1. GeSi12C3 (Cm), boron-for-carbon substitution (B_{C}) (site 1 of 3), 1 out of 6: DFT-PBEsol substitution energy -0.92 eV
2. Sr2Pt4AlGe3 (P-4m2), neutral platinum vacancy (V_{Pt}) (site 1 of 3), 30 atoms/cell: DFT-r2SCAN mean outward shift of the defect site's first shell of neighbours -0.032 Å, largest shift of a host atom 0.136 Å
3. Cu6InSn (P-6m2), (11-20)-oriented surface, film thickness 13.6 Å: DFT-HSE06 (remark: doubtful: it includes the strain energy of another functional's geometry) surface energy 1.10 J/m2
4. MgPd4Sb (C2/m), neutral antimony antisite on the palladium site (Sb_{Pd}) (next to 3 Mg, 7 Pd and 2 Sb), 36 atoms/cell: DFT-PBEsol mean outward shift of the defect site's first shell of neighbours 0.062 Å, largest shift of a host atom 0.257 Å
5. HfZr2MoC4 (P-1), Ge substituting for C (next to 2 Hf, 1 Mo and 3 Zr), 1 in 16: DFT-PBEsol density of states within about 0.4 eV of the Fermi level 0.347 states/eV per atom
6. ScAuIn (P-62m): DFT-PBEsol lowest optical phonon at the zone centre (negative if imaginary) 66.15 cm⁻¹
7. Sc2PdAu (P4/mmm), neutral palladium vacancy (V_{Pd}), 32 atoms/cell: DFT-HSE06 density of states within about 0.4 eV of the Fermi level 0.540 states/eV per atom
8. CaFeB (P4/nmm), neutral calcium vacancy (V_{Ca}), 24 atoms/cell: PBEsol+DMFT largest lasting moment of a d shell in the paramagnet 0.637 μB, largest instantaneous moment of a d shell 1.792 μB
9. Zr3Ni4Bi2Sb2 (Fmm2): DFT-r2SCAN lattice constant a 8.655 Å, lattice constant b 8.656 Å, lattice constant c 12.20 Å
10. Nb2AsP (P1), neutral P-on-Nb antisite (site 1 of 4), 24-atom cell, from the pure elements: DFT-r2SCAN formation energy 4.02 eV
11. La2PtPd (R-3m), (11-20)-oriented surface, film thickness 8.4 Å: rMS-RPBEl (remark: doubtful: it includes the strain energy of another functional's geometry) surface energy 0.89 J/m2
12. Ti2Sn (I4/mmm), neutral oxygen in an interstitial position (O_{i}), in the tin-rich limit, using a cell of 27 atoms: DFT-r2SCAN formation energy -4.78 eV